First-principles data

- ordered In0.125Al0.875N [Cm], interstitial Ag (Ag_i), atomically ordered alloy: DD-RSH-CAM nearest-neighbour Ag–N distance, charge state +2 2.07 Å, nearest-neighbour Ag–N distance, charge state +1 2.04 Å, nearest-neighbour Ag–N distance, charge state -1 2.12 Å